Crystal & Symmetry & Case & Method & Result \\
\hline
L12 Ni3Sn & Pm-3m & Ti atom occupying a Sn lattice site (TiSn), 12.5% Ti-doped & r2SCAN & lattice parameter along the a axis 3.674 Å; average bond length at the dopant site (12 nearest neighbors) 2.550 Å; atomic volume change ΔΩ/Ω0 -1.157 % \\
hexagonal ZrNiGe & P63mc & (11-20) facet, film 4.1 angstroms in thickness & PBEsol & calculated VBM–CBM gap 0.0 eV \\
rhombohedral TaNbC2 & R3m & neutral Nb vacancy (VNb), 28-site supercell & HSE06 & density of electronic states g(E) within roughly 0.4 eV on either side of the Fermi level 0.188 states/eV per atom \\
LaCuS2 & P3m1 & (11-20) surface, 12.1 Å film & PBEsol+D3(BJ) & calculated minimum vertical band gap 1.788 eV \\